the reaction Ru(cymene)(chd)* → Ru(cyclo[C(CH(CH3)2)CHCHC(CH2)CHCH])(chd)* + H* on Ru(0001) precovered with 0.6 cymene per nm², 1.59 nm² cell, chd: 1,3-cyclohexadiene, cymene: p-cymene | harmonic transition-state theory on rev-vdW-DF2 (remark: this method missed its lab check on clean surfaces' barriers; any barrier to entering the layer is left out; may be too fast, as any rise to the separated fragments isn't counted) | log10 of the reaction probability per collision from the gas (300 °C, if the layer doesn't block it) 0.0
reaction Mo(CH2CHCH2)Cp(CO)2* → Mo(CH2CHCH2)(CO)2* + (Cp)* on Mo(110) precovered with 1.7 (Cp) per nm², 1.75 nm² cell | harmonic transition-state theory on optB88-vdW//rev-vdW-DF2 (remark: the same calculation in rev-vdW-DF2 missed its lab check on clean surfaces' barriers; a lower path may have been missed; only an estimate, as no saddle converged; may be too fast, as any rise to the separated fragments isn't counted; DFT didn't follow the whole path) | log10 of the reaction probability per collision from the gas (300 °C, if the layer doesn't block it) 0.0
O2* → 2 O* on acac-precovered Rh(111) (1.9 acac/nm²), 1.57 nm² cell, acac: acetylacetonate | harmonic transition-state theory on rev-vdW-DF2 (remark: this method missed its lab check on clean surfaces' barriers; any barrier to entering the layer is left out) | log10 of the reaction probability per collision from the gas (300 °C, if the layer doesn't block it) 0.0
reaction Co(iPr-amd)2* → Co(CH3CH(CH3)NC(CH2)NCH(CH3)CH3)(iPr-amd)* + H* on Si-terminated CoSi2(111) precovered with 5.4 Cl per nm², 1.49 nm² cell, iPr-amd: N,N'-diisopropylacetamidinate | harmonic transition-state theory on RPBE//rev-vdW-DF2 (remark: may be too fast, as any rise to the separated fragments isn't counted; may be bound too weakly, as this method favours another spin) | log10 of the reaction probability per collision from the gas (300 °C, if the layer doesn't block it) -20.7